DFT results

Within r2SCAN+D3(BJ), Mo3TiS7Te (Pm) is found to have a mass density of 5.014 g/cm³, an avg. NN distance r_NN of 2.426 Å, a unit cell dimension a of 5.646 Å, a length of lattice vector b of 3.247 Å, a c lattice constant of 12.42 Å and a lattice parameter β (conventional cell) of 90.10 degrees. WCu4 (I4/m) was studied in r²SCAN, where its mass density equals 11.73 g/cm³, its avg. NN distance r_NN equals 2.496 Å, its unit cell dimension a equals 5.648 Å, its c lattice constant equals 3.887 Å and its mean bond length between the Cu site and its 12 nearest neighbours equals 2.600 Å. Within r²SCAN, MoO2 (Pa-3) is found to have a mass density of 6.776 g/cm³, an avg. NN distance r_NN of 2.046 Å, a unit cell dimension a of 5.006 Å and a mean bond length between the Mo site and its 6 nearest neighbours of 2.046 Å. When MoO2 (rutile-type) is measured, the density is 6.47 g/cm³. Nb3Mo2Rh (Cmmm) was studied in r²SCAN, where its mass density equals 9.647 g/cm³, its avg. NN distance r_NN equals 2.758 Å, its unit cell dimension a equals 4.540 Å, its length of lattice vector b equals 13.61 Å, its c lattice constant equals 6.390 Å and its mean bond length between the Rh site and its 8 nearest neighbours equals 2.797 Å. RbLiSnF6 (P312) was studied in HSE06, where its mass density equals 3.471 g/cm³, its avg. NN distance r_NN equals 2.084 Å, its unit cell dimension a equals 5.407 Å, its c lattice constant equals 6.143 Å and its mean bond length between the Sn site and its 6 nearest neighbours equals 1.979 Å. TiTaCo5Pt (Pmm2) was studied in r²SCAN, where its mass density equals 12.37 g/cm³, its avg. NN distance r_NN equals 2.522 Å, its unit cell dimension a equals 3.607 Å, its length of lattice vector b equals 3.659 Å, its c lattice constant equals 7.308 Å and its mean bond length between the Ta site and its 12 nearest neighbours equals 2.586 Å. Au3Cd4 (I4/mmm) was studied in r²SCAN, where its mass density equals 12.65 g/cm³, its avg. NN distance r_NN equals 2.888 Å, its unit cell dimension a equals 3.650 Å, its c lattice constant equals 20.51 Å and its mean bond length between the Cd site and its 10 nearest neighbours equals 2.969 Å. Mo4Rh8Co3Ru (Cm) was studied in r²SCAN, where its mass density equals 11.39 g/cm³, its avg. NN distance r_NN equals 2.625 Å, its unit cell dimension a equals 10.77 Å, its length of lattice vector b equals 8.597 Å, its c lattice constant equals 5.395 Å and its lattice parameter β (conventional cell) equals 119.9 degrees. Within r²SCAN, Ca5Mn5O13 (P4/m) (remark: not the ground state) is found to have a mass density of 4.353 g/cm³, an avg. NN distance r_NN of 2.010 Å, a unit cell dimension a of 8.304 Å, a c lattice constant of 3.779 Å and a mean distance between the Ca site and its first-shell neighbors of 2.723 Å. Mo4GaGeC2 (P-6m2) was studied in r²SCAN, where its mass density equals 8.579 g/cm³, its avg. NN distance r_NN equals 2.271 Å, its unit cell dimension a equals 3.107 Å, its c lattice constant equals 12.74 Å and its mean bond length between the Mo site and its 3 nearest neighbours equals 2.123 Å. SrZrSbPO8 (Cm) was studied in HSE06, where its mass density equals 4.154 g/cm³, its avg. NN distance r_NN equals 1.785 Å, its unit cell dimension a equals 8.522 Å, its length of lattice vector b equals 5.674 Å, its c lattice constant equals 7.599 Å and its lattice parameter β (conventional cell) equals 90.54 degrees. Within PBEsol, YbRuO3 (Pnma) is found to have a mass density of 9.687 g/cm³, an avg. NN distance r_NN of 2.054 Å, a unit cell dimension a of 5.691 Å, a length of lattice vector b of 7.530 Å, a c lattice constant of 5.154 Å and a mean bond length between the Ru site and its 6 nearest neighbours of 2.020 Å. Within PBEsol, NaCl3 (R-3m) (-0.5% strain applied along the [1-100] axis) is found to have a mass density of 1.841 g/cm³, an avg. NN distance r_NN of 2.409 Å, a min. Cl–1NN distance of 2.274 Å, a longest Cl bond length in the first coordination shell of 2.274 Å and a mean strain normal to the load axis of 0.217 %. Within r²SCAN, TaTiPtAl3 (P-3m1) (P-3m1 order with 62% unlike pairs) is found to have a mass density of 9.047 g/cm³, an avg. NN distance r_NN of 2.632 Å, a unit cell dimension a of 5.158 Å and a c lattice constant of 16.09 Å. Zn3Al3Si2TaO14 (P321) was studied in HSE06, where its mass density equals 4.987 g/cm³, its avg. NN distance r_NN equals 1.755 Å, its unit cell dimension a equals 7.736 Å, its c lattice constant equals 4.742 Å and its mean bond length between the Zn site and its 8 nearest neighbours equals 2.415 Å. Sc2LiAgS4 (Ima2) was studied in HSE06, where its mass density equals 3.679 g/cm³, its avg. NN distance r_NN equals 2.496 Å, its unit cell dimension a equals 8.917 Å, its length of lattice vector b equals 8.901 Å, its c lattice constant equals 7.573 Å and its mean bond length between the S site and its 5 nearest neighbours equals 2.568 Å.